First-principles data

S3Se (space group P1) | PBEsol+D3 (remark: doubtful: it includes the strain energy of another functional's geometry) | enthalpy of mixing ΔH_mix with respect to pure C2/c selenium and C2/c sulfur 22.71 meV atom⁻¹